[DFT (r2SCAN)] Al3Cu2Y2 [C2/m, no. 12]: single-crystal elastic constant C46 = -6.0 GPa
[DFT (r2SCAN)] Rb2Ge4O7 [P-3m1, no. 164]: single-crystal elastic constant C11 = 151 GPa, single-crystal elastic constant C12 = 54.8 GPa, single-crystal elastic constant C13 = 22.2 GPa, single-crystal elastic constant C33 = 61.1 GPa, single-crystal elastic constant C44 = 17.6 GPa, single-crystal elastic constant C14 = -1.8 GPa